DFT results

r²SCAN+rVV10 gives Sr₃Zr₂O₉ (Cmc2₁) an E_form of -3.0 eV per atom.

DFT-r2SCAN predicts that magnesium nitride chloride (Mg₂NCl) (I4̄2d) has a calculated VBM–CBM gap of 2.6 eV.

DFT-r2SCAN gives Sn₂Co₆Mn₃As (P3̄m1) a ρ of 9.06 g/cm3, an energy above the lowest-energy combination of other phases of 16 meV/atom, a crystal binding energy relative to isolated atoms of 4.11 eV per atom and an electronic DOS g(E_F) of 0.30 per eV per atom.

DFT-PBE gives RhLiSiO₄ (Imma) (compare: mixture) a V_atom (PBE) of 9.93 Å3/atom and a PBE formation energy of -1.889 eV per atom.

DFT-r2SCAN predicts that Ti₂Ba₃O₆ (I4/mmm) has an E_form of -3.1 eV per atom.

r²SCAN+rVV10 gives titanium tetrafluoride (TiF₄) (I4₁/amd) (spin polarisation off) a calculated VBM–CBM gap of 4.2 eV.

DFT-r2SCAN gives calcium peroxide (CaO₂) (Pnnm) a calculated minimum vertical gap between the valence and conduction bands of 4.05 eV.

DFT-r2SCAN gives HfAuLiTe₃ (P2₁/m) a volume of 28 Å3/atom.